When KAlSi3O8 (P-1) is calculated with r2SCAN0, the cell volume per atom is 13.8 Å3/atom.
When CrV3O8 (Cm) is calculated with r2SCAN+U, the cell volume per atom is 9.9 Å3/atom.